Simulation summary

- ordered Rb0.5K0.5Cl (space group Fm-3m, No. 225): DFT-PBEsol bulk modulus 21 GPa [expt.: Rb0.5K0.5Cl (alloy, rock salt, Fm-3m): bulk modulus = 16.9 GPa (300 K, adiabatic, from single-crystal constants, resonance)]
- Ti2IrSi2 (space group P4/mbm, No. 127): PET-OMat-S (machine-learned potential) bulk modulus 177 GPa
- half-Heusler ZrIrSb: DFT (LDA) bulk modulus 183 GPa
- Sn7S2SeTe4 (space group R3m): PET-MAD-S 1.6 (machine-learned potential) bulk modulus 28 GPa
- Hf2TiSe6 (space group P-3m1, No. 164): rVV10 bulk modulus 36 GPa
- Sn2In2Te5 (space group P-3m1, No. 164): rVV10 bulk modulus 35 GPa
- KLuIn2Br6 (space group R3, No. 146): DFT-PBEsol bulk modulus 14 GPa
- Sr2Mg2CdAgSn4 (space group C222, No. 21): DFT (r2SCAN) bulk modulus 47 GPa